Formula & Case & Method & Remark & Reaction energy at infinite separation of the adsorbed species [eV] \\
\hline
reaction Rh(MeCp)(chd)* + O* → Rh(chd)* + cyclo[C(CH3)(O)CHCHCHCH]* on Rh(100) & chd: 1,3-cyclohexadiene & r²SCAN+rVV10//rev-vdW-DF2 & this method puts whole depositions too far uphill; an adsorbed state has a lower form, perhaps behind a barrier & -2.41 \\